Simulation summary

formula	space group	functional	avg. distance from I to its 4 NNs [Å]
NaSr2InI4Br2	P1	r2SCAN meta-GGA	3.335
CaIn2PbI3Br3	P1	r2SCAN meta-GGA	3.336